DD-r2SCAN + one-dimensional multiphonon theory with HSE06 coupling run on Al1 N1, Be substitutional on Al neighboring the N vacancy, total magnetic moment 1 μB for q = +1 and 0 μB for q = 0 (remark: such values missed their lab check badly, and real capture can be far faster) finished: direct multiphonon capture cross-section at 300 K (hole capture at charge 0) = 2.3e-19 cm²